[TASK] monoclinic ordered IrSbSe₀.₅S₀.₅ (space group P2₁): calculated band gap = 1.8 eV
[r2SCAN+SOC] BaPtSi3 (space group I4mm): calculated band gap = 0.0 eV [experiment: band gap 0 eV (BaNiSn3 type, a metal, no gap)]
[HSE12] rhombohedral CuHfNS(11-20) surface (space group R-3m), 9.0 Å thick layer: calculated band gap = 2.3 eV
[HSE06] rhombohedral ordered PbSnS₁.₅Se₀.₅(10-10) surface (space group R-3m), 4.8 Å thick layer: calculated band gap = 0.8 eV
[r2SCAN+SOC] Ca4Pt3 (space group R-3m): calculated band gap = 0.0 eV
[HSE06+D3] Ag2HfCl6 (space group P-31m): calculated band gap = 4.1 eV
[WC] orthorhombic Y₂SSe₂(010) surface (space group Immm), 8.4 Å thick layer: calculated band gap = 1.4 eV
[PBEsol] Ga4AlAs5 (space group I-4), (100) surface, 4.5 Å film: calculated band gap = 0.0 eV [experiment: Al0.2Ga0.8As (alloy, F-43m): band gap 1.76 eV (film, low temperature, -400 mV bias, photocurrent onset)]
[HISS] cubic Cs₂KIrF₆(110) surface (space group Fm-3m), 12.8 Å thick layer: calculated band gap = 4.4 eV
[HSE06] MgZnGeSiAs4 (space group I-4): calculated band gap = 1.7 eV
[N12-SX] triclinic ordered Al₀.₅Ga₀.₅PTe₂Se₂ (space group P1): calculated band gap = 1.6 eV
[HISS] ecandrewsite (ZnTiO₃), (10-11) face, 12.5 Å thick layer: calculated band gap = 5.4 eV [experiment: bulk ZnTiO3 (R-3): band gap 3.06 eV]